First-principles data

Pb₃SnO₄ (#107) by DD-RSH-CAM → theoretical Eg (direct) 3.064 eV